Calculated properties

antiperovskite Ni3InN, conduction-band electrons by r2SCAN + SOC (remark: The undoped crystal's own electrons and holes change the coefficient by 10 μV/K or more up to 10²¹ per cm³ at 300 K, up to 10²¹ at 600 K and up to 10²¹ at 900 K, and the second set's often at heavier doping and lower temperature too. Those values, of which some even have their sign reversed, hang on the overlap, and on giving electrons and holes the same relaxation time. r2SCAN can close a real gap. HSE06 gives these bands no gap) → thermopower at 600 K for a doping level of 1e+18 cm⁻³ 13 uV/K, thermopower at 600 K for a doping level of 1e+19 cm⁻³ 13 uV/K, thermopower at 600 K for a doping level of 1e+20 cm⁻³ 13 uV/K, thermopower at 600 K for a doping level of 1e+21 cm⁻³ 10 uV/K
Hg2CdS3 (space group Cmc21), electrons by r2SCAN + SOC (remark: The undoped crystal's own electrons and holes change the coefficient by 10 μV/K or more up to 10¹⁸ per cm³ at 900 K, and the second set's often at heavier doping and lower temperature too. Those values hang on the gap, and on giving electrons and holes the same relaxation time. r2SCAN usually makes a gap too narrow. HSE06 gives these bands a gap of 1.02 eV) → thermopower at 600 K for a doping level of 1e+18 cm⁻³ -248 uV/K, thermopower at 600 K for a doping level of 1e+19 cm⁻³ -105 uV/K
HgZnTe2 (space group Cm), holes by r2SCAN + SOC (remark: The undoped crystal's own electrons and holes change the coefficient by 10 μV/K or more up to 10¹⁸ per cm³ at 600 K and up to 10¹⁹ at 900 K, and the second set's often at heavier doping and lower temperature too. Those values, of which some even have their sign reversed, hang on the gap, and on giving electrons and holes the same relaxation time. r2SCAN usually makes a gap too narrow. HSE06 gives these bands a gap of 0.72 eV) → thermopower at 600 K for a doping level of 1e+18 cm⁻³ 288 uV/K, thermopower at 600 K for a doping level of 1e+19 cm⁻³ 327 uV/K, thermopower at 600 K for a doping level of 1e+20 cm⁻³ 162 uV/K, thermopower at 600 K for a doping level of 1e+21 cm⁻³ 54 uV/K
Ca4SnS5 (space group I4), conduction-band electrons by r2SCAN + SOC → thermopower at 600 K for a doping level of 1e+18 cm⁻³ -617 uV/K, thermopower at 600 K for a doping level of 1e+19 cm⁻³ -420 uV/K, thermopower at 600 K for a doping level of 1e+20 cm⁻³ -233 uV/K, thermopower at 600 K for a doping level of 1e+21 cm⁻³ -110 uV/K